compound  system  method  remark  quadrupole coupling C_Q of ¹¹⁵In [MHz]  field-gradient asymmetry η
InGaZnO4 (amorphous)  In atom (bonded to 6 O; 3.51 Å from the defect) at an O vacancy (charge +2; the missing O was bonded to 2 Ga and 1 Zn; nearest metals Ga at 2.3 Å, Zn at 2.6 Å, Ga at 3.0 Å, Ga at 3.4 Å and Zn at 3.4 Å)  DFT (r2SCAN)  such values missed their lab check, which had only other elements; a learned potential made the glass  188  0.56